Crystal  Symmetry  Method  Remark  net spin moment [μ_B/atom]
Sc5Ge2S3  C2/m  DFT-r2SCAN  -  0.00
CsBa31Ti7PN32  P1  r²SCANh  -  0.00
Ag4CdHf2OF12  C2/m  r²SCAN+rVV10  -  0.00
Ti9Fe4Ir3Bi2  P4mm  DFT-r2SCAN  the magnetic order is undecided  0.28
ordered In2Se2.5S0.5  C2/m  r²SCAN+rVV10  -  0.00
Sn2TeBr2  R-3m  HSE06+D3  -  0.00
Zr5Cd4PbB8  P-6m2  DFT-r2SCAN  -  0.00
Sr2Ho3Ir4Ge10  P4/mbm  DFT-r2SCAN  4f moments left out  0.00